Computed values

Task: estimate the rev-vdW-DF2 result for the reaction H2* + Cl* → HCl* + H* on Al-terminated γ-TiAl(110) precovered with 11.0 Cl per nm² (supercell area of 1.37 nm²) (remark: the layer has a lower arrangement that the search missed; the barrier may be too high, as the path starts above the reactants' lowest state; the surface itself rearranges; the layer rearranges into a lower form than its reference; may include a further rebuilding of the surface; the layer is metastable).
Answer: H-H distance in the transition state (breaking bond) 1.44 Å, H-Cl distance in the transition state (forming bond) 1.36 Å, magnitude of the transition state's imaginary frequency (rigid slab) 141 cm-1, net Bader charge on the adsorbate in the transition state -0.83 e and zero-point correction to the forward barrier 0.04 eV

Task: estimate the rev-vdW-DF2 result for the reaction H2* → 2 H* on Al-terminated θ-CuAl2(001) precovered with 7.5 I per nm² (supercell area of 1.46 nm²) (remark: the surface itself rearranges; the layer rearranges into a higher form than its reference, and a lower one may exist; may include a further rebuilding of the surface).
Answer: H-H distance in the transition state (breaking bond) 1.16 Å, magnitude of the transition state's imaginary frequency (rigid slab) 1088 cm-1, net Bader charge on the adsorbate in the transition state -0.60 e and zero-point correction to the forward barrier -0.02 eV